DFT results

According to RPBE ΔSCF on r2SCAN+rVV10 geometries, a surface Cu atom (bonded to 9 Cu, and to F of the adsorbate; level with the adsorbate-free surface's top heavy atom; one of 5 alike) beside intact adsorbed SnF4 on adsorbate-free Cu(111) (surface concentration Γ = 1.14 nm⁻²) (remark: its lab check passed, but had no case like this; partly dissociated, with a bond stretched by over 18%) has a Cu 2p3/2 core-level binding energy (CLBE, Fermi-level reference, aligned to one measured peak) of 932.40 eV and a ΔBE(Cu 2p3/2) vs. the substrate peak of -0.41 eV.